DFT results

crystal & symmetry & system & functional & remark & surface energy [J/m2] \\
\hline
NaCl-type calcium selenide & - & (100) slab & r2SCAN meta-GGA & - & 0.5 \\
rhombohedral In$_{2}$CaSe$_{4}$ & R-3m, #166 & (0001) slab & r²SCAN+rVV10 & - & 0.1 \\
trigonal Al$_{13}$Cu$_{2}$Ni$_{12}$Ge$_{2}$ & P-3m1, #164 & (0001) slab, non-spin-polarized & r2SCAN meta-GGA & - & 0.8 \\
triclinic C$_{12}$As$_{4}$N$_{12}$BrF$_{31}$ & P1, #1 & (01-1) slab & r²SCAN+rVV10 & - & 0.1 \\
orthorhombic Nb$_{2}$SrSe$_{4}$ & Pbcn, #60 & (100) slab & r²SCAN+rVV10 & may be polar & 1.1 \\
monoclinic Ca$_{4}$SiTe$_{2}$ & Cc, #9 & (010) slab & r2SCAN meta-GGA & - & 0.7 \\
orthorhombic GaNi$_{3}$Ge$_{4}$Si & Imm2, #44 & (101) slab, non-spin-polarized & r2SCAN meta-GGA & - & 0.9 \\
orthorhombic SrSi$_{4}$O$_{9}$ & Pbcm, #57 & (010) slab & r2SCAN meta-GGA & - & 0.5 \\
monoclinic Sr$_{4}$ON$_{2}$ & P2/m, #10 & (10-2) slab & r2SCAN meta-GGA & - & 0.5 \\
rhombohedral ScLuSr$_{3}$O$_{6}$ & R-3c, #167 & (21-31) slab & r2SCAN meta-GGA & - & 1.2 \\
rhombohedral Sc$_{15}$Rb$_{7}$S$_{18}$ & R-3, #148 & (0001) slab & DFT (PBEsol) & - & 0.1 \\
orthorhombic CaLiAs & Pnma, #62 & (102) slab & r²SCAN+rVV10 & - & 1.0 \\
tetragonal Sn$_{6}$Ni$_{7}$Zr$_{6}$ & P-4m2, #115 & (101) slab, non-spin-polarized & r2SCAN meta-GGA & - & 1.9 \\
tetragonal Ir$_{4}$Os$_{2}$Mn$_{3}$ & I4/mmm, #139 & (109) slab & r2SCAN meta-GGA & - & 2.5 \\
tetragonal CuPO$_{3}$ & I-4, #82 & (101) slab & r2SCAN meta-GGA & - & 0.3 \\
orthorhombic MoZnTeO$_{6}$ & P2$_{1}$2$_{1}$2, #18 & (001) slab & r²SCAN+D4 & - & 0.2 \\
cubic MgY$_{2}$Se$_{4}$ & Fd-3m, #227 & (310) slab & r2SCAN meta-GGA & - & 0.7 \\
monoclinic PbGe$_{12}$Si$_{11}$O$_{48}$ & C2, #5 & (111) slab & r2SCAN meta-GGA & - & 1.2 \\
tetragonal SnBeCu$_{2}$Te$_{4}$ & I-4, #82 & (101) slab & r²SCAN+rVV10 & - & 0.6 \\
K2DyReO6 & Fm-3m & (100) surface & r2SCAN meta-GGA & - & 1.0 \\
monoclinic GaNi$_{10}$V$_{3}$ & C2/m, #12 & (001) slab & r2SCAN meta-GGA & - & 1.9 \\
Y4Fe2O9 & P21/c & (20-1) surface & r2SCAN meta-GGA & - & 1.2 \\
triclinic LuBiSc$_{2}$B$_{4}$O$_{12}$ & P1, #1 & (001) slab & r2SCAN meta-GGA & - & 0.8 \\
orthorhombic RhPdSe$_{2}$S$_{2}$ & Pca2$_{1}$, #29 & (010) slab & r2SCAN meta-GGA & - & 0.1 \\
Hf2Zr4Pb3C4 & P-6m2 & (0001) surface & r2SCAN meta-GGA & - & 0.3 \\
Pb12HgZr11O36 & P1 & (010) surface & r2SCAN meta-GGA & may be polar & 0.8 \\
orthorhombic MoLaB$_{4}$ & Pbam, #55 & (110) slab & r2SCAN meta-GGA & - & 2.1 \\
orthorhombic Al$_{2}$MgSiP$_{4}$ & Pmn2$_{1}$, #31 & (110) slab & r2SCAN meta-GGA & - & 0.8 \\
monoclinic Zr$_{14}$O$_{3}$N$_{13}$ & Pm, #6 & (001) slab & DFT (PBEsol) & - & 0.1 \\
orthorhombic dysprosium aluminate & Pnma, #62 & (120) slab & r2SCAN meta-GGA & - & 1.9 \\
Ba3Ta5O15 & P4/mbm & (001) surface & r2SCAN meta-GGA & - & 1.2 \\
rhombohedral SrBa$_{2}$TeO$_{6}$ & R-3, #148 & (01-12) slab & r2SCAN meta-GGA & - & 1.0 \\